Calculated properties

Formula & Symmetry & Case & Theory & Remark & Result & lab value \\
\hline
SiO2 (silica) & - & (100)-oriented film, roughly 8 angstroms thick & PBEsol & - & CBM depth below vacuum 4.12 eV & - \\
trigonal Te & P3121 & (0001) surface, 11.9 Å film & PBE & - & CBM depth below vacuum 5.46 eV & Te (P3121): electron affinity = 4.44 eV (298 K) \\
CoNiGeSi & Pmm2 & (110) surface, 4.4 Å film & r²SCAN & - & mean nearest-neighbour (NN) spacing 2.329 Å; shortest interatomic distance 2.298 Å & - \\
InTe (indium monotelluride) & I4/mcm & (101)-oriented surface, 8.1 Å slab & r²SCAN & doubtful: it includes the strain energy of another functional's geometry & γ_surf 0.39 J/m^2 & - \\
SnGeSb4Te8 & - & 2D sheet & PBEsol & - & length of lattice vector a 4.244 Å; cell parameter along the b axis 7.373 Å; mean nearest-neighbour (NN) spacing 2.978 Å; out-of-plane distance between the outermost atoms 10.90 Å; average nearest-neighbor distance around Te (CN = 3) 3.000 Å & - \\
tetragonal zirconia & - & (100)-oriented surface, 9.0 Å slab & PBE & - & γ_surf 1.32 J/m^2 & ZrO2 (tetragonal, P42/nmc): mean surface energy = 0.9 J/m² (nanostructure, surface enthalpy, nanocrystalline samples, area from XRD crystallite size, oxide melt solution calorimetry) \\
MnCo2ZnF8 & Pm & - & SevenNet-0 (machine-learned potential) & - & vt (polycrystal) 2.457 km/s; θD from elastic constants 353.9 K & - \\
In2BAlN4 & I-4 & zinc on the indium site (Zn_In) (site 2 of 2), 1 out of 10 & PBEsol & doubtful: the moment doesn't fit the electron count, so bands are partly filled on this k-mesh & total spin magnetic moment of the cell 0.829 μB; largest atomic spin magnetic moment 0.076 μB & - \\
Hf2TaNbC4 & C2/m & (010)-oriented surface, 4.8 Å slab & PBE & - & vacuum work function 3.79 eV & - \\
RuCoNiPdSi8 & R3m & - & PET-OMat-S (machine-learned potential) & - & formation energy per atom -0.34 eV/atom & - \\
Bi2AlFeO6 & R3 & scandium on the iron site (Sc_Fe), 1 out of 4 & PBEsol & not the ground state & length of lattice vector a 5.492 Å; unit-cell parameter c 13.63 Å; ⟨dNN⟩ (dopant site, 6-fold coordination) 2.086 Å; atomic volume change ΔΩ/Ω0 1.207 % & - \\
B2 rubidium bromide & - & (110)-oriented surface, 17.3 Å slab & PBE+D3 & - & calculated minimum direct energy gap 3.761 eV & bulk RbBr (rock salt, Fm-3m): band gap = 7.2 eV (mostly low-temperature values) \\
Sr3Fe2O5 & Immm & (010) surface, 3.8 Å film & PBEsol & - & DOS within ~0.2 eV of EF 0.289 states/eV per atom; degree of spin polarisation around EF -98.90 %; largest atomic spin magnetic moment 2.960 μB & - \\
Sn3Ge2Pb & Imm2 & (010) surface, 6.7 Å film & PBEsol & - & mean nearest-neighbour (NN) spacing 2.746 Å; slab thickness between the outermost nuclei 5.302 Å; shortest interatomic distance 2.725 Å & - \\
Ti3W3Al2C4 & P-3m1 & hafnium on the tungsten site (Hf_W) (3-fold site), 11.1% Hf substitution & PBE & - & DOS within ~0.4 eV of EF 0.383 states/eV per atom & - \\
MgZnSiGeO6 & R3 & - & MACE-MPA-0 (machine-learned potential) & - & second-order elastic constant C44 54.53 GPa; ω_max(Γ) of the simulation cell 706.9 1/cm; formation energy referenced to the R3 phases of MgZnGe2O6 and MgZnSi2O6 3.163 meV atom⁻¹; Poisson's ratio νH in the Hill approximation 0.291; isotropic aggregate VP 7.599 km/s; vt (polycrystal) 4.128 km/s & - \\
NaAlSi & P4/nmm & (100)-oriented surface, 16.4 Å slab & PET-MAD-S 1.6 (machine-learned potential) & - & γ_surf 0.70 J/m^2 & - \\
ScAl2InO6 & R3 & neutral vacancy on the aluminum sublattice (V_Al) (site 2 of 2), 40-atom simulation cell, with respect to the elemental phases & MS2 & doubtful: it includes the strain energy of another functional's geometry & defect formation energy 12.16 eV & - \\
Sc2InN3 & C2/m & (100)-oriented surface, 6.8 Å slab & PBE & - & ionization energy 3.88 eV & - \\
BiSb3Te6 & P1 & neutral tellurium-on-antimony antisite (Te_Sb) (site 1 of 3), 30-atom simulation cell, with respect to the elemental phases & LDA & doubtful: it includes the strain energy of another functional's geometry & defect formation energy 0.80 eV & - \\
SiSn & P1 & neutral vacancy on the tin sublattice (V_Sn) (site 3 of 4), Si-rich environment, 32 atoms per supercell & PBE & doubtful: it includes the strain energy of another functional's geometry & defect formation energy 0.26 eV & - \\
WIrO4 & P2_1/c & (001)-oriented surface, 7.8 Å slab & PBEsol & - & vacuum work function 4.88 eV & - \\
Ni2ZnCu & Fm-3m & (110)-oriented surface, 8.0 Å slab & PBE & - & vacuum work function 4.78 eV & - \\
Bi2Pd & I4/mmm & neutral bismuth-on-palladium antisite (Bi_Pd), 27-atom simulation cell & r²SCAN+D3(BJ) & - & average outward movement of the atoms coordinating the defect site 0.212 Å; largest atomic shift in the host crystal 0.247 Å & - \\
rock-salt NaCl & Fm-3m & (001) surface, 5.6 Å film & PBEsol & - & ionization energy 6.83 eV & NaCl (Fm-3m): ionisation energy = 9 eV \\
hexagonal close-packed osmium & - & substitutional ruthenium impurity (Ru_Os), 1 out of 36 & PBE+rVV10L & doubtful: it includes the strain energy of another functional's geometry & energy of substitution -0.04 eV & - \\
In2GeSiO7 & Cm & - & LAK & - & electron effective mass 0.32 m_0 & - \\
Sr2NF (strontium nitride fluoride) & - & (11-20)-oriented film, t_film ≈ 8 Å, surface ∥ parent {110}_cubic, outermost F → Cl & HSE06 & - & calculated minimum direct energy gap 1.473 eV & - \\
ScAlN2 & Cm & - & rev-vdW-DF2 & doubtful: it includes the strain energy of another functional's geometry & formation energy per atom -1.69 eV/atom & - \\
Pb4SeTe3 & P4/mmm & - & optB88-vdW & doubtful: it includes the strain energy of another functional's geometry & formation energy per atom -0.45 eV/atom & - \\
In2PAs & P-4m2 & neutral In-on-As antisite, 32-atom cell & PBE & - & average outward movement of the atoms coordinating the defect site 0.117 Å; largest atomic shift in the host crystal 0.180 Å & - \\
NbSiC2 & P6_3mc & neutral hydrogen in an interstitial position (H_i), 32-atom simulation cell, with respect to the elemental phases & r²SCAN & doubtful: it includes the strain energy of another functional's geometry & defect formation energy -0.16 eV & - \\